crystal & space group & case & method & remark & surface energy γ [J/m²] \\
\hline
Sb4Te3 (11-20) surface & R-3m & 10.8 Å film & rev-vdW-DF2 & doubtful: it includes the strain energy of another functional's geometry & 0.6 \\
CaMgLa2 intermetallic & P4/mmm & (110)-oriented surface, 5.7 Å film & HSE06 hybrid DFT & doubtful: it includes the strain energy of another functional's geometry & 0.7 \\
CaSnO3 & R-3 & (10-11) surface, 13.6 Å film & rigid-ion Morse (force field) & - & 1.7 \\
iron zirconium silicide (Fe2Zr3Si4) & C2/m & (010)-oriented surface, 7.8 Å film & r2SCAN meta-GGA & - & 1.9 \\
Au8In & C2/m & (100) surface, 4.3 Å film & PET-MAD-S 1.6 (machine-learned potential) & - & 1.1 \\
Ca2CuAl3 intermetallic & P63/mmc & (10-10)-oriented surface, 9.7 Å film & DFT (PBEsol) & - & 0.9 \\
Co3Pt intermetallic & I4/mmm & (100)-oriented surface, 3.6 Å film & HSE06 hybrid DFT & doubtful: it includes the strain energy of another functional's geometry & 1.8 \\
CoCu2Al8 intermetallic & C2/m & (001)-oriented surface, 14.9 Å film & vdW-DF-C09 & doubtful: it includes the strain energy of another functional's geometry & 1.4 \\
lithium uranium oxide (Li3UO4) & I4/mmm & (100)-oriented surface, 8.9 Å film & PBEsol+U & - & 0.7 \\
YScSn intermetallic & P4/nmm & (101)-oriented surface, 7.7 Å film & BEEF-vdW & doubtful: it includes the strain energy of another functional's geometry & 1.4 \\
Cd4S3Te (010) surface & Cm & 4.2 Å film & HSE06 hybrid DFT & - & 0.2 \\
tungsten titanium molybdenum carbide (WTi3Mo2C6) & C2/m & (100)-oriented surface, 13.7 Å film & DFT (PBEsol) & - & 3.3 \\
platinum palladium silicide (PtPdSi4) & R-3m & (11-20)-oriented surface, 6.1 Å film & SevenNet-0 (machine-learned potential) & - & 0.6 \\
magnesium tin arsenide (MgSn2As2) & R-3m & (11-20)-oriented surface, 6.1 Å film & DFT (PBEsol) & - & 0.6 \\
perovskite InCrO3 (001) surface & - & 5.2 Å film & LDA+U & not the ground state; doubtful: it includes the strain energy of another functional's geometry & 1.9 \\
YCoRuGe2 & I-4m2 & (100) surface, 6.1 Å film & DFT (PBEsol) & - & 2.1 \\